Relaxed structures from a DFT study of interstitial Ti at the Lomer edge dislocation in Ge (Fd-3m)

They can include metastable forms and reference structures, such as a clean host or a free molecule. Learned potentials proposed many of the starting structures, and made any amorphous part.

The defect in the dipole's cell (Ge560Ti, charge -2, net moment 2 μB), relaxed in r2SCAN:
561
Lattice="19.962 -20.1924 -2.0262 19.9653 20.1924 1.9898 0 0 16.0607" pbc="T T T"
Ge 30.472 -4.863 -0.07
Ge 34.816 -4.931 -0.061
Ge 37.591 -0.654 -0.057
Ge 20.081 -18.017 -0.024
Ge 22.175 -16.578 -0.024
Ge 18.226 -16.5 -0.015
Ge 20.495 -12.257 -0.022
Ge 24.497 -12.267 -0.023
Ge 16.583 -12.212 -0.021
Ge 12.654 -12.096 -0.02
Ge 14.655 -10.769 -0.019
Ge 18.554 -10.792 -0.02
Ge 22.497 -10.81 -0.023
Ge 26.557 -10.843 -0.023
Ge 8.644 -6.777 -0.012
Ge 12.632 -6.776 -0.016
Ge 16.501 -6.613 -0.018
Ge 20.365 -6.494 -0.022
Ge 24.388 -6.454 -0.029
Ge 28.468 -6.372 -0.027
Ge 32.605 -6.292 0.022
Ge 10.637 -5.476 -0.013
Ge 6.783 -5.266 -0.012
Ge 14.493 -5.267 -0.015
Ge 18.328 -5.056 -0.018
Ge 22.293 -5.032 -0.02
Ge 26.331 -4.947 -0.028
Ge 9.402 -1.31 -0.012
Ge 11.89 -1.31 -0.013
Ge 5.664 -0.815 -0.008
Ge 15.634 -0.814 -0.017
Ge 1.662 -0.729 -0.011
Ge 19.654 -0.736 -0.017
Ge 23.681 -0.677 -0.018
Ge 27.731 -0.573 -0.024
Ge 31.285 -2.21 0.616
Ge 33.427 -1.743 1.77
Ge 35.123 -3.474 1.931
Ge 19.71 -19.429 1.981
Ge 18.384 -15.101 1.992
Ge 22.345 -15.148 1.986
Ge 20.412 -13.676 1.989
Ge 24.427 -13.731 1.986
Ge 16.518 -13.581 1.988
Ge 10.639 -9.434 1.992
Ge 14.652 -9.429 1.989
Ge 18.548 -9.399 1.989
Ge 22.489 -9.361 1.986
Ge 26.545 -9.353 1.997
Ge 30.593 -9.32 1.989
Ge 8.628 -8.108 1.995
Ge 12.648 -8.106 1.992
Ge 16.574 -7.982 1.991
Ge 20.472 -7.917 1.989
Ge 24.481 -7.912 1.987
Ge 28.539 -7.837 2.004
Ge 10.639 -4.174 1.995
Ge 6.879 -3.905 1.997
Ge 14.402 -3.906 1.994
Ge 18.121 -3.639 1.99
Ge 22.046 -3.603 1.989
Ge 26.02 -3.524 1.997
Ge 8.873 -2.596 1.995
Ge 12.407 -2.6 1.996
Ge 5.215 -2.213 1.999
Ge 16.065 -2.213 1.992
Ge 19.979 -2.149 1.992
Ge 23.922 -2.108 1.991
Ge 37.26 -2.089 1.95
Ge 27.914 -2.029 2.009
Ge 8.286 1.981 2.001
Ge 13.008 1.981 1.995
Ge 4.129 2.125 2.003
Ge 17.171 2.123 1.993
Ge 21.189 2.164 1.991
Ge 25.126 2.231 1.999
Ge 36.146 2.291 1.976
Ge 28.853 2.568 1.957
Ge 32.396 2.594 1.954
Ge 10.646 3.254 2
Ge 6.317 3.508 2.002
Ge 14.977 3.507 1.997
Ge 19.088 3.61 1.993
Ge 23.065 3.653 1.997
Ge 26.843 3.879 1.977
Ge 34.398 3.906 1.966
Ge 30.614 4.159 1.967
Ge 8.618 7.841 2.003
Ge 12.665 7.846 2.002
Ge 16.746 7.933 1.996
Ge 20.759 7.927 1.988
Ge 24.668 7.971 1.981
Ge 28.595 8.094 1.977
Ge 10.637 9.355 2.002
Ge 14.681 9.362 2.001
Ge 18.751 9.38 1.99
Ge 22.697 9.395 1.982
Ge 26.592 9.419 1.98
Ge 30.606 9.421 1.974
Ge 24.738 13.581 1.979
Ge 20.865 13.703 1.983
Ge 16.819 13.757 1.98
Ge 22.908 15.138 1.982
Ge 18.932 15.168 1.98
Ge 29.926 -3.549 2.074
Ge 33.468 -0.519 3.917
Ge 20.062 -18.025 3.992
Ge 22.162 -16.583 3.991
Ge 18.191 -16.529 3.988
Ge 20.497 -12.253 3.995
Ge 24.494 -12.27 3.997
Ge 16.581 -12.21 3.994
Ge 12.651 -12.095 3.996
Ge 14.653 -10.769 3.997
Ge 18.553 -10.792 3.997
Ge 22.499 -10.808 3.996
Ge 26.554 -10.849 4.004
Ge 8.643 -6.777 4.004
Ge 12.632 -6.775 4
Ge 16.502 -6.612 4
Ge 20.367 -6.493 3.999
Ge 24.385 -6.461 4.007
Ge 28.484 -6.353 4.043
Ge 32.632 -6.275 3.975
Ge 10.636 -5.475 4.003
Ge 6.781 -5.267 4.004
Ge 14.493 -5.267 4.001
Ge 18.33 -5.055 3.998
Ge 22.297 -5.031 3.999
Ge 26.335 -4.962 4.007
Ge 34.816 -4.914 3.953
Ge 9.397 -1.309 4.004
Ge 11.886 -1.309 4.003
Ge 5.649 -0.816 4.009
Ge 15.635 -0.814 4.001
Ge 1.629 -0.735 4.008
Ge 19.658 -0.738 4.003
Ge 23.684 -0.686 4.004
Ge 37.53 -0.676 3.969
Ge 27.767 -0.568 4.008
Ge 7.872 0.563 4.008
Ge 13.412 0.564 4.003
Ge 3.778 0.705 4.01
Ge 17.509 0.704 4.001
Ge 21.542 0.757 4.002
Ge 25.566 0.83 4.006
Ge 35.67 0.86 3.963
Ge 29.362 1.266 3.96
Ge 31.87 1.296 3.954
Ge 10.645 4.79 4.009
Ge 6.443 4.97 4.011
Ge 14.847 4.97 4.005
Ge 18.91 5.044 4.001
Ge 22.887 5.066 4.001
Ge 26.752 5.248 3.982
Ge 34.473 5.264 3.975
Ge 30.61 5.46 3.975
Ge 8.594 6.324 4.011
Ge 12.693 6.326 4.008
Ge 16.822 6.465 4.004
Ge 20.852 6.502 3.999
Ge 24.74 6.598 3.988
Ge 28.613 6.761 3.984
Ge 32.604 6.766 3.978
Ge 18.749 10.835 3.996
Ge 22.695 10.792 3.99
Ge 26.591 10.761 3.987
Ge 14.684 10.856 4.018
Ge 24.668 12.21 3.988
Ge 16.751 12.29 3.991
Ge 20.768 12.275 3.991
Ge 12.673 12.363 4.017
Ge 19.18 16.605 3.984
Ge 23.117 16.555 3.99
Ge 21.261 18.052 3.985
Ge 30.495 -4.824 4.092
Ge 32.993 -1.949 5.935
Ge 19.691 -19.436 5.996
Ge 22.339 -15.151 5.999
Ge 18.374 -15.109 5.988
Ge 20.406 -13.681 5.996
Ge 24.423 -13.735 6.002
Ge 16.513 -13.584 5.999
Ge 10.638 -9.434 6.009
Ge 14.65 -9.429 6.005
Ge 18.548 -9.398 6.005
Ge 22.489 -9.362 6.006
Ge 26.543 -9.359 6.022
Ge 30.599 -9.314 6.004
Ge 8.627 -8.108 6.012
Ge 12.647 -8.106 6.008
Ge 16.573 -7.983 6.007
Ge 20.472 -7.918 6.007
Ge 24.481 -7.918 6.014
Ge 28.539 -7.847 6.038
Ge 10.64 -4.173 6.01
Ge 6.869 -3.905 6.012
Ge 14.413 -3.904 6.009
Ge 18.157 -3.637 6.006
Ge 22.133 -3.596 6.008
Ge 26.239 -3.495 6.013
Ge 34.957 -3.48 5.978
Ge 30.588 -3.228 6.033
Ge 8.869 -2.597 6.011
Ge 12.412 -2.599 6.011
Ge 5.196 -2.216 6.015
Ge 16.085 -2.214 6.008
Ge 20.03 -2.149 6.009
Ge 24.045 -2.104 6.011
Ge 37.158 -2.096 5.974
Ge 28.208 -1.967 6.021
Ge 8.281 1.98 6.017
Ge 13.008 1.98 6.011
Ge 4.117 2.122 6.019
Ge 17.172 2.122 6.009
Ge 21.189 2.163 6.009
Ge 25.137 2.222 6.012
Ge 36.091 2.241 5.973
Ge 28.839 2.565 5.975
Ge 32.382 2.58 5.974
Ge 10.643 3.253 6.016
Ge 6.31 3.506 6.017
Ge 14.977 3.506 6.013
Ge 19.089 3.609 6.01
Ge 23.07 3.647 6.009
Ge 26.839 3.884 5.99
Ge 34.382 3.897 5.978
Ge 30.605 4.152 5.978
Ge 8.617 7.84 6.022
Ge 12.666 7.845 6.018
Ge 16.749 7.929 6.016
Ge 20.757 7.93 6.004
Ge 24.669 7.971 5.996
Ge 28.595 8.093 5.991
Ge 10.638 9.353 6.022
Ge 14.685 9.355 6.02
Ge 18.75 9.382 6.004
Ge 22.697 9.395 5.998
Ge 26.592 9.419 5.994
Ge 30.604 9.422 5.99
Ge 24.736 13.581 5.996
Ge 20.862 13.703 6
Ge 16.819 13.762 5.995
Ge 22.904 15.137 5.996
Ge 18.928 15.172 5.992
Ge 20.062 -18.026 8.001
Ge 22.161 -16.586 8.002
Ge 18.198 -16.522 7.987
Ge 20.498 -12.251 8
Ge 24.494 -12.273 8.012
Ge 16.58 -12.212 8.006
Ge 12.648 -12.1 8.01
Ge 26.554 -10.853 8.023
Ge 14.65 -10.772 8.01
Ge 18.552 -10.794 8.01
Ge 22.5 -10.809 8.009
Ge 8.644 -6.776 8.019
Ge 12.635 -6.774 8.015
Ge 16.51 -6.61 8.014
Ge 20.384 -6.488 8.012
Ge 24.419 -6.445 8.017
Ge 28.553 -6.296 8.027
Ge 32.653 -6.284 8.019
Ge 10.639 -5.475 8.018
Ge 6.781 -5.267 8.019
Ge 14.499 -5.266 8.016
Ge 18.344 -5.056 8.014
Ge 22.323 -5.029 8.016
Ge 26.388 -4.947 8.027
Ge 34.817 -4.936 7.996
Ge 9.396 -1.309 8.019
Ge 11.888 -1.309 8.018
Ge 5.641 -0.818 8.023
Ge 15.643 -0.816 8.016
Ge 1.614 -0.738 8.022
Ge 19.672 -0.74 8.017
Ge 23.712 -0.69 8.021
Ge 37.502 -0.684 7.986
Ge 27.818 -0.56 8.036
Ge 33.398 -0.554 7.971
Ge 7.869 0.561 8.023
Ge 13.416 0.562 8.018
Ge 3.769 0.701 8.024
Ge 17.517 0.702 8.015
Ge 21.557 0.754 8.016
Ge 25.591 0.826 8.019
Ge 35.63 0.838 7.972
Ge 29.363 1.3 8
Ge 31.86 1.308 7.993
Ge 10.645 4.789 8.024
Ge 6.441 4.968 8.026
Ge 14.848 4.97 8.02
Ge 18.911 5.042 8.017
Ge 22.886 5.066 8.011
Ge 26.751 5.246 8.001
Ge 34.468 5.26 7.986
Ge 30.605 5.455 7.99
Ge 8.594 6.322 8.028
Ge 12.693 6.325 8.024
Ge 16.825 6.461 8.021
Ge 20.852 6.502 8.011
Ge 24.74 6.597 8.003
Ge 28.611 6.759 7.997
Ge 32.599 6.762 7.989
Ge 18.747 10.836 8.011
Ge 22.695 10.79 8.006
Ge 26.59 10.759 8.003
Ge 14.674 10.873 8.02
Ge 24.668 12.209 8.004
Ge 16.749 12.294 8.007
Ge 20.767 12.275 8.007
Ge 12.661 12.404 8.022
Ge 19.109 16.602 8.004
Ge 23.088 16.555 8.005
Ge 21.215 18.046 8.003
Ge 30.604 -4.737 8.056
Ge 19.711 -19.43 10.01
Ge 22.341 -15.153 10.009
Ge 18.392 -15.088 9.982
Ge 20.417 -13.671 10
Ge 24.422 -13.742 10.012
Ge 16.517 -13.582 10.012
Ge 10.64 -9.435 10.022
Ge 14.654 -9.43 10.017
Ge 18.553 -9.398 10.017
Ge 22.498 -9.359 10.017
Ge 26.567 -9.335 10.019
Ge 30.606 -9.308 10.022
Ge 8.629 -8.109 10.025
Ge 12.65 -8.107 10.021
Ge 16.578 -7.983 10.019
Ge 20.479 -7.917 10.019
Ge 24.495 -7.909 10.025
Ge 28.57 -7.806 10.041
Ge 10.642 -4.173 10.026
Ge 6.87 -3.904 10.027
Ge 14.415 -3.904 10.024
Ge 18.162 -3.637 10.021
Ge 22.143 -3.594 10.024
Ge 26.263 -3.488 10.037
Ge 34.955 -3.48 10.009
Ge 8.87 -2.597 10.026
Ge 12.414 -2.599 10.025
Ge 5.197 -2.216 10.031
Ge 16.089 -2.215 10.023
Ge 20.036 -2.15 10.024
Ge 24.059 -2.107 10.029
Ge 37.156 -2.099 9.997
Ge 32.991 -1.947 10.004
Ge 8.282 1.979 10.03
Ge 13.01 1.979 10.025
Ge 4.118 2.121 10.03
Ge 17.174 2.121 10.022
Ge 21.193 2.162 10.022
Ge 25.134 2.229 10.019
Ge 36.102 2.254 9.962
Ge 28.844 2.578 10.02
Ge 32.383 2.591 10.008
Ge 10.645 3.251 10.03
Ge 6.311 3.504 10.03
Ge 14.979 3.505 10.027
Ge 19.092 3.608 10.024
Ge 23.069 3.65 10.017
Ge 26.839 3.887 10.013
Ge 34.385 3.902 9.994
Ge 30.608 4.162 10.004
Ge 8.622 7.843 10.035
Ge 12.668 7.846 10.032
Ge 16.747 7.934 10.024
Ge 20.758 7.928 10.018
Ge 24.67 7.967 10.014
Ge 28.595 8.089 10.007
Ge 10.644 9.359 10.04
Ge 14.682 9.364 10.028
Ge 18.75 9.382 10.019
Ge 22.699 9.392 10.013
Ge 26.592 9.416 10.01
Ge 30.603 9.419 10.004
Ge 24.735 13.582 10.01
Ge 20.86 13.704 10.015
Ge 16.825 13.755 10.019
Ge 22.901 15.137 10.013
Ge 18.922 15.169 10.014
Ge 30.612 -3.264 10.111
Ge 28.232 -1.962 10.053
Ge 20.083 -18.015 12.013
Ge 22.177 -16.581 12.018
Ge 18.246 -16.477 11.985
Ge 20.494 -12.259 12.018
Ge 24.494 -12.275 12.014
Ge 16.583 -12.212 12.021
Ge 12.653 -12.096 12.026
Ge 26.552 -10.855 12.014
Ge 14.654 -10.77 12.025
Ge 18.553 -10.794 12.023
Ge 22.496 -10.814 12.02
Ge 8.646 -6.777 12.033
Ge 12.636 -6.775 12.029
Ge 16.51 -6.611 12.027
Ge 20.384 -6.489 12.026
Ge 24.426 -6.438 12.03
Ge 28.587 -6.277 12.035
Ge 32.637 -6.275 12.028
Ge 10.64 -5.476 12.033
Ge 6.784 -5.267 12.034
Ge 14.499 -5.267 12.03
Ge 18.342 -5.056 12.028
Ge 22.322 -5.03 12.032
Ge 34.82 -4.929 12.03
Ge 9.4 -1.309 12.033
Ge 11.89 -1.31 12.033
Ge 5.65 -0.816 12.037
Ge 15.641 -0.815 12.029
Ge 1.63 -0.734 12.035
Ge 19.668 -0.738 12.029
Ge 23.704 -0.684 12.032
Ge 37.531 -0.672 11.998
Ge 33.517 -0.511 11.991
Ge 7.874 0.563 12.037
Ge 13.416 0.562 12.032
Ge 3.78 0.704 12.038
Ge 17.515 0.703 12.029
Ge 21.553 0.753 12.029
Ge 25.575 0.841 12.021
Ge 35.689 0.883 11.963
Ge 29.369 1.266 12.02
Ge 31.884 1.285 12.011
Ge 10.647 4.789 12.037
Ge 6.445 4.968 12.037
Ge 14.849 4.97 12.034
Ge 18.91 5.045 12.03
Ge 22.889 5.062 12.027
Ge 26.753 5.242 12.027
Ge 34.471 5.265 12.002
Ge 30.606 5.457 12.016
Ge 8.598 6.322 12.04
Ge 12.695 6.325 12.038
Ge 16.821 6.467 12.033
Ge 20.854 6.499 12.026
Ge 24.742 6.594 12.024
Ge 28.61 6.759 12.017
Ge 32.6 6.764 12.008
Ge 18.751 10.834 12.028
Ge 22.696 10.791 12.02
Ge 26.592 10.759 12.016
Ge 14.682 10.866 12.036
Ge 24.669 12.208 12.017
Ge 16.754 12.291 12.031
Ge 20.769 12.274 12.022
Ge 19.109 16.604 12.023
Ge 23.089 16.556 12.021
Ge 21.215 18.046 12.02
Ge 26.397 -4.943 12.052
Ge 27.758 -0.552 12.063
Ge 12.679 12.389 12.057
Ge 30.623 -4.725 12.22
Ge 36.178 2.323 13.934
Ge 19.752 -19.423 14.024
Ge 18.383 -15.102 14.023
Ge 22.347 -15.147 14.028
Ge 20.411 -13.678 14.028
Ge 24.429 -13.731 14.028
Ge 16.52 -13.58 14.03
Ge 10.64 -9.435 14.038
Ge 14.653 -9.43 14.033
Ge 18.548 -9.401 14.031
Ge 22.488 -9.365 14.027
Ge 26.544 -9.36 14.016
Ge 30.597 -9.31 14.033
Ge 8.628 -8.109 14.041
Ge 12.649 -8.107 14.037
Ge 16.574 -7.983 14.034
Ge 20.471 -7.92 14.031
Ge 24.481 -7.92 14.027
Ge 28.533 -7.846 14.013
Ge 10.644 -4.173 14.041
Ge 6.878 -3.905 14.041
Ge 14.413 -3.905 14.038
Ge 18.149 -3.637 14.035
Ge 22.113 -3.591 14.036
Ge 26.208 -3.447 14.041
Ge 35.036 -3.425 14.014
Ge 8.876 -2.597 14.041
Ge 12.415 -2.599 14.04
Ge 5.212 -2.214 14.046
Ge 16.081 -2.214 14.037
Ge 20.017 -2.148 14.037
Ge 24.019 -2.108 14.04
Ge 37.225 -2.094 14.011
Ge 33.145 -1.852 14.02
Ge 8.288 1.981 14.044
Ge 13.009 1.981 14.039
Ge 4.132 2.125 14.044
Ge 17.172 2.123 14.036
Ge 21.19 2.165 14.035
Ge 25.136 2.22 14.042
Ge 28.86 2.547 14.041
Ge 32.391 2.588 14.018
Ge 10.647 3.253 14.044
Ge 6.319 3.507 14.044
Ge 14.978 3.507 14.041
Ge 19.089 3.61 14.037
Ge 23.074 3.646 14.036
Ge 26.853 3.869 14.034
Ge 34.397 3.901 14.007
Ge 30.611 4.152 14.025
Ge 8.621 7.842 14.047
Ge 12.667 7.846 14.045
Ge 16.745 7.934 14.042
Ge 20.76 7.925 14.033
Ge 24.668 7.971 14.028
Ge 28.595 8.093 14.023
Ge 14.68 9.366 14.048
Ge 18.752 9.378 14.035
Ge 22.697 9.394 14.028
Ge 26.592 9.418 14.025
Ge 30.605 9.42 14.02
Ge 24.739 13.581 14.024
Ge 20.865 13.704 14.029
Ge 16.825 13.762 14.038
Ge 22.906 15.136 14.029
Ge 18.93 15.169 14.033
Ge 28.183 -1.964 14.054
Ge 10.642 9.357 14.053
Ti 30.707 -2.959 14.224
Ge 33.799 -0.334 15.878
Ge 13.413 0.564 16.047
Ge 17.507 0.704 16.044
Ge 21.54 0.756 16.042
Ge 35.855 1.014 15.962
Ge 29.392 1.22 16.045
Ge 31.934 1.255 16.022
Ge 14.848 4.971 16.049
Ge 18.91 5.044 16.045
Ge 22.89 5.062 16.042
Ge 26.753 5.246 16.032
Ge 34.478 5.263 16.016
Ge 30.61 5.464 16.025
Ge 16.822 6.465 16.049
Ge 20.854 6.499 16.043
Ge 24.741 6.597 16.034
Ge 28.611 6.762 16.03
Ge 32.607 6.765 16.022
Ge 18.751 10.831 16.041
Ge 22.696 10.791 16.034
Ge 26.591 10.76 16.032
Ge 24.669 12.209 16.033
Ge 16.754 12.285 16.04
Ge 20.769 12.274 16.036
Ge 19.157 16.608 16.037
Ge 23.11 16.556 16.036
Ge 21.249 18.05 16.035
Ge 7.882 0.564 16.052
Ge 3.799 0.708 16.053
Ge 25.565 0.84 16.066
Ge 10.646 4.791 16.053
Ge 6.445 4.97 16.054
Ge 8.595 6.324 16.055
Ge 12.694 6.327 16.053
Ge 14.671 10.873 16.057
Ge 12.664 12.401 16.072
